α-gadolinium disilicate; r2SCAN meta-GGA; energy of formation: -3.4 eV per atom
cinnabar-type mercury(II) selenide; r²SCAN+rVV10; energy of formation: -0.3 eV per atom [observed: HgSe (F-43m): formation enthalpy -10.4 kcal/mol (298 K)]
La4Nb4W5O27 (P4/mmm); r2SCAN meta-GGA; energy of formation: -2.8 eV per atom
Mo2C8O2NCl4 (Cmmm); r²SCAN+rVV10; energy of formation: -0.7 eV per atom
LiCa2Ga2N2F (I4/mmm); r2SCAN meta-GGA; energy of formation: -1.3 eV per atom
CdZnSb2 (P21/c); r2SCAN meta-GGA; energy of formation: -0.1 eV per atom
silicon(II) sulfide (Cmc21); r²SCAN+D4; energy of formation: -0.5 eV per atom
MgBe3GeN4 (P3m1); r2SCAN meta-GGA; energy of formation: -0.9 eV per atom
Rb3Cu5Se5 (Cmcm); r²SCAN+rVV10; energy of formation: -0.6 eV per atom
Ba3RuOH6 (P4/mbm); r2SCAN meta-GGA; energy of formation: -0.7 eV per atom
Ti4V2O11 (P-1); r²SCAN+U; energy of formation: -3.1 eV per atom
K2CaBi2 (P4/mbm); r²SCAN+rVV10; energy of formation: -0.6 eV per atom